DFT results

According to GGA-PBE, ordered Sn$_{0.2}$Si$_{0.8}$C (R3m, rhombohedral) (under +4.5% shear between [1$\bar{1}$00] and [0001]) has a theoretical lowest direct band-gap energy E$_{dir}$ of 2.565 eV. According to GGA-PBEsol, ordered Sn$_{0.125}$Ge$_{0.75}$Si$_{0.125}$ (P3m1, trigonal) (under uniaxial strain of +3% in the [0001] direction) has an average volume per atom of 24.3 Å³ per atom.